Simulation summary

Crystal & Symmetry & System & Theory & Result \\
\hline
(10-11)-oriented Cu2Ir3 surface & R-3m & 9.2 Å film & BLYP & E_vac − E_F 4.56 eV \\
Zr2Nb2C3 & C2/m & - & SOGGA11 & ΔH_f -1.04 eV per atom \\
Co2CuAl2 & R-3m & - & PBEsol & density of states N(E) averaged over approximately E_F ± 0.4 eV 0.994 states/eV per atom; spin polarization P close to the Fermi level -39.43 %; largest atomic spin magnetic moment 0.927 μ_B \\
MoNiTi4 & P4/mmm & neutral vacant Ni site, 24-atom cell & r2SCAN & density of states N(E) averaged over approximately E_F ± 0.4 eV 1.423 states/eV per atom \\
(110)-oriented AgGaOS surface & P21/c & 9.2 Å film & HSE06 & theoretical band-gap energy 2.51 eV \\
ZrTaAlC & P63mc & - & LDA & density of states N(E) averaged over approximately E_F ± 0.4 eV 0.331 states/eV per atom \\
(100)-oriented Si2Ta2Ti surface & P4/mbm & 9.9 Å film & r2SCAN & surface energy γ 3.01 J/m² \\
τ-AlMn & P4/mmm & - & HSE06 & magnetic moment 1.83 μ_B/atom \\